Calculated properties

Task: estimate the PBEsol result for the band of the bend of SiH bonded to two Cl and O (mixed with the skeletal bend at SiH bonded to two Cl and O; the higher in wavenumber of 2 such; one mode per cell) at the reacting site after the step O-H* + SiHCl3 → O-SiHCl2* + HCl on amorphous SiO2 with 4.1 OH per nm² (1.5 nm² cell) (remark: not checked against measurements; one small patch, and a learned potential made the glass; the product may have lower forms; rough, from few k-points).
Answer: IR intensity per cell summed over both in-plane directions 150 km/mol